Simulation summary

crystal & space group & case & functional & remark & result \\
\hline
cubic Co$_3$ZrB & Pm$\bar{3}$m & lattice fixed to that of ZrRh$_3$B & DFT (LDA) & - & DOS near E$_F$ (about ±0.2 eV) 0.374 states/eV per atom; maximum site-projected spin moment 0.000 μB \\
tetragonal CuTi$_2$ & I4/mmm & - & DFT (r2SCAN) & - & lowest zone-center optical phonon frequency (negative if imaginary) 165.4 cm⁻¹; 300 K lattice-scattering resistivity in the basal plane 25.04 μΩ·cm; c-axis resistivity due to electron-phonon scattering at 300 K 28.08 μΩ·cm; λ$_e$-ph 0.295; electronic mean free path ℓ at 300 K 7.405 nm \\
orthorhombic Zr$_2$Mg$_2$SrO$_7$ & Imm2 & - & DFT (r2SCAN) & without LO-TO splitting & highest Γ-point phonon frequency 776 cm⁻¹ \\
orthorhombic CuPt$_2$Co & Pmmm & - & EAM (force field) & - & incompressibility 215 GPa \\
monoclinic Zr$_2$TiHfS$_6$Se$_2$ & Cm & - & rVV10 & - & incompressibility 38 GPa \\
TiSi3O8 & Cmmm & - & DFT-PBEsol & - & calculated band gap 1.7 eV \\
cubic perovskite HfSrO$_3$ & - & at 10 GPa & DFT (r2SCAN) & without LO-TO splitting & highest Γ-point phonon frequency 661 cm⁻¹ \\
tetragonal Al$_2$GaInP$_4$ & P$\bar{4}$2m & [001] axis strained uniaxially by +2.4% & DFT-PBEsol & - & strain energy 2.987 meV per atom; uniaxial stress σ (positive in tension) 1.913 GPa \\
tetragonal Nb$_2$V & I4/mmm & - & HISS & - & DOS near E$_F$ (about ±0.2 eV) 1.220 states/eV per atom; mean carrier speed at the Fermi energy 4.539 10⁵ m/s \\
orthorhombic Si$_6$Sn$_2$CGe$_3$ & Fmm2 & - & GFN1-xTB (tight binding) & - & polycrystalline shear wave velocity 2.730 km/s; θ$_D$ from the mean sound velocity 323.8 K \\
cubic Zn$_4$RhSc & F$\bar{4}$3m & - & DFT-PBEsol & - & formation enthalpy -0.5 eV atom⁻¹ \\
tetragonal Rh$_4$TiTa$_3$ & I4/mmm & - & DFT-PBEsol & - & lowest zone-center optical phonon frequency (negative if imaginary) 72.89 cm⁻¹ \\
hexagonal Ir$_3$V & P6$_3$/mmc & - & DFT-PBEsol & - & DOS near E$_F$ (about ±0.2 eV) 0.397 states/eV per atom \\
monoclinic Al$_2$GaAg$_2$ & P2/m & - & DFT-PBEsol & - & DOS near E$_F$ (about ±0.2 eV) 0.359 states/eV per atom; intraband plasma frequency ω$_p$ (isotropic average) 6.955 eV; directionally averaged resistivity–mean free path product 10.91 10⁻¹⁶ Ω m² \\
tetragonal Ga$_3$InBa & I$\bar{4}$m2 & +3% biaxial strain parallel to (001), zero out-of-plane strain & DFT (r2SCAN) & - & ⟨d$_{NN}$⟩ 2.897 Å; minimum first-shell coordination distance d$_{min}$ of In 2.819 Å; maximum first-shell In–neighbour separation r$_{max}$ 2.819 Å \\
tetragonal ZnMg$_4$O$_5$ & I4/mmm & - & DFT-PBEsol & - & ε(0) 12 \\